Sc-doped, O-deficient tetragonal HfO2 (P42/nmc) with Sc on 12.5% of cation sites and compensating vacancies on 3.12% of O sites, stress-free, one quasi-random Hf28Sc4O62 cell by HSE06 on r2SCAN+rVV10 geometries (remark: the same calculation in r2SCAN+rVV10 missed its lab check; the tetragonal cell is distorted, and is tetragonal only on average) -> energy above the polar orthorhombic phase (Pca2_1) 11.1 meV per formula unit
t-ZrO2 (space group P42/nmc) co-doped with 3.12% Al and 3.12% Sc on cation sites plus 1.56% compensating V_O per O site, stress-free, one quasi-random Zr30AlScO63 cell by HSE06 on r2SCAN+rVV10 geometries (remark: the same calculation in r2SCAN+rVV10 missed its lab check) -> energy above the polar orthorhombic phase (Pca2_1) 6.9 meV per formula unit
antipolar o-ZrO2 (Pbca) with Sn substituted at 3.12% of the cation sites, stress-free, one quasi-random Zr31SnO64 cell by DFT (LDA) (remark: not checked against measurements) -> energy above the polar orthorhombic phase (Pca2_1) -12.9 meV per formula unit
antipolar orthorhombic (Pbca) HfO2 with Ca on 3.12% of the cation sites and compensating vacancies on 1.56% of the O sites, stress-free, one quasi-random Hf31CaO63 cell by DFT-r2SCAN (remark: not checked against measurements) -> energy above the polar orthorhombic phase (Pca2_1) -14.5 meV per formula unit
t-ZrO2 (space group P42/nmc) co-doped with 6.25% Gd and 3.12% Si on cation sites plus 1.56% compensating V_O per O site, stress-free, one quasi-random Zr29Gd2SiO63 cell by DFT-PBEsol (remark: the same calculation in r2SCAN+rVV10 missed its lab check) -> energy above the polar orthorhombic phase (Pca2_1) -33.6 meV per formula unit
tetragonal HfO2 in P42/nmc with Ce on 12.5% of cation sites, dopants filling adjacent cation planes in sequence, normal to b of the polar phase, stress-free, Hf28Ce4O64 cell by DFT-PBEsol (remark: the same calculation in r2SCAN+rVV10 missed its lab check) -> energy above the polar orthorhombic phase (Pca2_1) 44.9 meV per formula unit
vacancy-compensated P42/nmc HfO2 with 6.25 cation% La and 1.56% of the O sites empty (dopants filling adjacent cation layers in sequence, layer normal along c of the polar phase), stress-free, Hf30La2O63 cell by r2SCAN+rVV10 (remark: this method missed its lab check; the tetragonal cell is distorted, and is tetragonal only on average) -> energy above the polar orthorhombic phase (Pca2_1) 7.1 meV per formula unit
monoclinic Hf0.5Zr0.5O2, space group P21/c, doped with zinc (9.38% of cation sites) and containing 4.69% compensating oxygen vacancies, stress-free, one quasi-random Zr15Hf14Zn3O61 cell by r2SCAN+rVV10 (remark: not checked against measurements) -> energy above the polar orthorhombic phase (Pca2_1) -30.7 meV per formula unit
Sb-doped, O-deficient tetragonal Hf0.5Zr0.5O2 (P42/nmc) with Sb on 12.5% of cation sites and compensating vacancies on 3.12% of O sites, stress-free, one quasi-random Hf14Zr14Sb4O62 cell by DFT-r2SCAN (remark: the same calculation in r2SCAN+rVV10 missed its lab check; the tetragonal cell is distorted, and is tetragonal only on average) -> energy above the polar orthorhombic phase (Pca2_1) -11.5 meV per formula unit
monoclinic (P21/c) ZrO2 with Sc on 6.25% of the cation sites and Nb on 6.25% of the cation sites, stress-free, one quasi-random Zr28Sc2Nb2O64 cell by DFT-PBEsol (remark: not checked against measurements) -> energy above the polar orthorhombic phase (Pca2_1) -52.9 meV per formula unit
monoclinic (P21/c) HfO2 with Fe on 18.8% of the cation sites and compensating vacancies on 4.69% of the O sites, stress-free, one quasi-random Hf26Fe6O61 cell by HSE06 on r2SCAN+rVV10 geometries (remark: not checked against measurements) -> energy above the polar orthorhombic phase (Pca2_1) -81.9 meV per formula unit
tetragonal (P42/nmc) HfO2 with Ce on 6.25% of the cation sites, stress-free, one quasi-random Hf30Ce2O64 cell by DFT-PBEsol (remark: the same calculation in r2SCAN+rVV10 missed its lab check) -> energy above the polar orthorhombic phase (Pca2_1) 60.2 meV per formula unit
t-HfO2 (space group P42/nmc) with 6.25% Y on cation sites, 1.56% compensating V_O and 3.12% uncompensated V_O, each per O site, stress-free, one quasi-random Hf30Y2O61 cell by r2SCAN+rVV10 (remark: this method missed its lab check; an electronic state is unsure) -> energy above the polar orthorhombic phase (Pca2_1) 24.2 meV per formula unit
Gd-Ta co-doped m-ZrO2 (P21/c), 12.5 cat% Gd and 12.5 cat% Ta, stress-free, one quasi-random Zr24Gd4Ta4O64 cell by DFT-r2SCAN (remark: not checked against measurements) -> energy above the polar orthorhombic phase (Pca2_1) -26.2 meV per formula unit
Hf0.5Zr0.5O2 + 12.5 at.% Sc + 12.5 at.% Nb (cation basis), orthorhombic Pbca, antipolar, stress-free, one quasi-random Hf12Zr12Sc4Nb4O64 cell by HSE06 on r2SCAN+rVV10 geometries (remark: not checked against measurements) -> energy above the polar orthorhombic phase (Pca2_1) -8.1 meV per formula unit
Sc-Nb co-doped m-ZrO2 (P21/c), 3.12 cat% Sc and 3.12 cat% Nb, stress-free, one quasi-random Zr30ScNbO64 cell by DFT-r2SCAN (remark: not checked against measurements) -> energy above the polar orthorhombic phase (Pca2_1) -51.0 meV per formula unit